Simulation summary

compound; symmetry; system; functional; remark; surface energy [J/m²]; measured
Pt3Se4Te2; C2/m; (010) face, d_slab = 5.8 Å; LDA; doubtful: it includes the strain energy of another functional's geometry; 0.99; -
alpha-quartz SiO2; -; (0001) face, d_slab = 5.5 Å; non-SCC DFTB (tight binding); -; 1.60; SiO2 (quartz, P3121): mean surface energy = 0.78 J/m² (powder)